First-principles data

When the (001) facet of bcc iron [No. 229] (18.4 Å slab) is calculated with PBE, the average nearest-neighbor distance is 2.447 Å, the extent of the slab's atomic coordinates along the surface normal is 17.04 Å and the separation of the closest pair of atoms is 2.437 Å.
We ran r2SCAN on the (110) surface of CsCl-type LiAg [Pm-3m] (4.4 Å film) and found that its average nearest-neighbor distance is 2.771 Å, its extent of the slab's atomic coordinates along the surface normal is 2.917 Å and its separation of the closest pair of atoms is 2.770 Å.
We ran PBE on the (001) facet of stishovite (silica) (6.7 Å slab) and found that its average nearest-neighbor distance is 1.718 Å, its extent of the slab's atomic coordinates along the surface normal is 5.653 Å and its separation of the closest pair of atoms is 1.669 Å.
When the (001) facet of rock-salt titanium nitride (8.3 Å slab) is calculated with LDA, the average nearest-neighbor distance is 2.017 Å, the extent of the slab's atomic coordinates along the surface normal is 6.347 Å and the separation of the closest pair of atoms is 1.949 Å.
We ran PBE on the (010) facet of ordered Ge0.25Si0.75C [No. 8] (5.7 Å slab) and found that its average nearest-neighbor distance is 1.721 Å, its extent of the slab's atomic coordinates along the surface normal is 6.336 Å and its separation of the closest pair of atoms is 1.312 Å.
We ran PBE on the (110) facet of Ge4 Sc1 V1 [No. 22] (4.4 Å slab) and found that its average nearest-neighbor distance is 2.605 Å, its extent of the slab's atomic coordinates along the surface normal is 2.789 Å and its separation of the closest pair of atoms is 2.568 Å.
When the (100) facet of B11 TiCu (4.7 Å slab) is calculated with PBE, the average nearest-neighbor distance is 2.590 Å, the extent of the slab's atomic coordinates along the surface normal is 2.991 Å and the separation of the closest pair of atoms is 2.556 Å.
We ran PBE on the (11-20) facet of Al1 C1 Si1 Ta1 [No. 160] (7.6 Å slab) and found that its average nearest-neighbor distance is 2.141 Å, its extent of the slab's atomic coordinates along the surface normal is 6.517 Å and its separation of the closest pair of atoms is 2.003 Å.
We ran r2SCAN on the (110) facet of cesium hexafluorosilicate [No. 225] (9.4 Å slab) and found that its average nearest-neighbor distance is 2.005 Å, its extent of the slab's atomic coordinates along the surface normal is 8.479 Å and its separation of the closest pair of atoms is 1.678 Å.
We ran LDA on the (11-20) facet of Ba1 Ca2 Sb2 [No. 164] (7.6 Å slab) and found that its average nearest-neighbor distance is 3.123 Å, its extent of the slab's atomic coordinates along the surface normal is 5.114 Å and its separation of the closest pair of atoms is 3.022 Å.
When the (110) facet of ordered Ba0.5Ca0.5Si2 [No. 20] (13.0 Å slab) is calculated with PBEsol, the average nearest-neighbor distance is 2.624 Å, the extent of the slab's atomic coordinates along the surface normal is 11.42 Å and the separation of the closest pair of atoms is 2.335 Å.
When the (11-20) facet of ordered Ga0.4Al0.6As0.8Sb0.2 [No. 160] (8.2 Å slab) is calculated with PBE, the average nearest-neighbor distance is 2.487 Å, the extent of the slab's atomic coordinates along the surface normal is 7.354 Å and the separation of the closest pair of atoms is 2.452 Å.
When a film, in (11-20) orientation, of indium nitride (≈7 Å thick, In → Al substitution at the outermost In sites) is calculated with PBE, the average nearest-neighbor distance is 1.910 Å, the separation of the outermost nuclei along the surface normal is 4.632 Å and the substituent–host nearest-neighbor distance in the film is 1.817 Å.
We ran PBE on the (110) surface of LiSi2N3 [Cmc21] (13.8 Å film) and found that its average nearest-neighbor distance is 1.759 Å, its extent of the slab's atomic coordinates along the surface normal is 12.47 Å and its separation of the closest pair of atoms is 1.646 Å.
We ran r2SCAN on the (11-20) facet of ordered In0.5Ga0.5As [No. 156] (6.2 Å slab) and found that its average nearest-neighbor distance is 2.487 Å, its extent of the slab's atomic coordinates along the surface normal is 4.753 Å and its separation of the closest pair of atoms is 2.411 Å.
When the (11-20) surface of Cs2SnF6 [P-3m1] (9.4 Å film) is calculated with PBEsol, the average nearest-neighbor distance is 2.196 Å, the extent of the slab's atomic coordinates along the surface normal is 8.960 Å and the separation of the closest pair of atoms is 1.946 Å.
We ran PBE on the (110) facet of B2 ruthenium aluminide [No. 221] (12.7 Å slab) and found that its average nearest-neighbor distance is 2.590 Å, its extent of the slab's atomic coordinates along the surface normal is 10.58 Å and its separation of the closest pair of atoms is 2.580 Å.
We ran PBE on the (11-20) surface of Ag2Cu3Cl4Br [R3m] (5.9 Å film) and found that its average nearest-neighbor distance is 2.325 Å, its extent of the slab's atomic coordinates along the surface normal is 5.235 Å and its separation of the closest pair of atoms is 2.159 Å.
When the (10-10) facet of C3 Ta2 Zr1 [No. 164] (5.5 Å slab) is calculated with PBEsol, the average nearest-neighbor distance is 2.038 Å, the extent of the slab's atomic coordinates along the surface normal is 4.309 Å and the separation of the closest pair of atoms is 1.985 Å.
When the (010) facet of ordered AlAs0.75Sb0.25 [No. 8] (10.3 Å slab) is calculated with r2SCAN, the average nearest-neighbor distance is 2.464 Å, the extent of the slab's atomic coordinates along the surface normal is 9.106 Å and the separation of the closest pair of atoms is 2.406 Å.
When a 2D slab of Hf1 Se8 Sn3 [No. 10] (layer count 1) is calculated with PBE+D3(BJ), the average nearest-neighbor distance is 2.706 Å, the separation of the outermost nuclei along the surface normal is 3.243 Å, the a is 3.788 Å and the b is 13.24 Å.
When a film, in (110) orientation, of Hf1 Pd2 (≈10 Å thick, Pd → Mg substitution at the outermost Pd sites) is calculated with PBE, the average nearest-neighbor distance is 2.695 Å, the separation of the outermost nuclei along the surface normal is 8.511 Å and the substituent–host nearest-neighbor distance in the film is 2.976 Å.
We ran PBEsol on the (11-20) facet of ordered Cd0.8Hg0.2S0.2Se0.8 [No. 160] (6.4 Å slab) and found that its average nearest-neighbor distance is 2.561 Å, its extent of the slab's atomic coordinates along the surface normal is 4.768 Å and its separation of the closest pair of atoms is 2.463 Å.
We ran PBE+D3(BJ) on a 2D slab of ordered Hf0.5Zr0.5SeTe [No. 6] (layer count 2) and found that its average nearest-neighbor distance is 2.735 Å, its separation of the outermost nuclei along the surface normal is 9.778 Å and its average spacing between adjacent layers is 6.376 Å.
We ran PBEsol on the (11-20) facet of Bi1 In5 Sb4 [No. 160] (7.0 Å slab) and found that its average nearest-neighbor distance is 2.834 Å, its extent of the slab's atomic coordinates along the surface normal is 5.368 Å and its separation of the closest pair of atoms is 2.813 Å.
When the (001) facet of orthorhombic lanthanum titanium trioxide [No. 62] (11.0 Å slab) is calculated with PBEsol, the average nearest-neighbor distance is 2.043 Å, the extent of the slab's atomic coordinates along the surface normal is 10.05 Å and the separation of the closest pair of atoms is 1.851 Å.
When the (010) surface of Ni3AgZn4 [Cmmm] (12.0 Å film) is calculated with PBEsol, the average nearest-neighbor distance is 2.476 Å, the extent of the slab's atomic coordinates along the surface normal is 11.21 Å and the separation of the closest pair of atoms is 2.406 Å.
We ran PBE+D3(BJ) on a sheet of PtSTe [P63mc] (2 layers) and found that its average nearest-neighbor distance is 2.545 Å, its separation of the outermost nuclei along the surface normal is 8.508 Å and its average spacing between adjacent layers is 5.462 Å.
When a film, in (110) orientation, of indium (≈13 Å thick, In → Ta substitution at the outermost In sites) is calculated with PBEsol, the average nearest-neighbor distance is 2.904 Å, the separation of the outermost nuclei along the surface normal is 9.454 Å and the substituent–host nearest-neighbor distance in the film is 2.832 Å.
We ran PBEsol on the (11-20) facet of C1 Hf2 N1 [No. 166] (8.0 Å slab) and found that its average nearest-neighbor distance is 2.179 Å, its extent of the slab's atomic coordinates along the surface normal is 6.437 Å and its separation of the closest pair of atoms is 2.136 Å.
We ran PBEsol on the (010) facet of Ga1 Sb1 Zr2 [No. 38] (3.9 Å slab) and found that its average nearest-neighbor distance is 2.746 Å, its extent of the slab's atomic coordinates along the surface normal is 2.962 Å and its separation of the closest pair of atoms is 2.655 Å.
We ran PBEsol on the (11-20) facet of Co1 Rh1 [No. 187] (5.2 Å slab) and found that its average nearest-neighbor distance is 2.435 Å, its extent of the slab's atomic coordinates along the surface normal is 3.947 Å and its separation of the closest pair of atoms is 2.387 Å.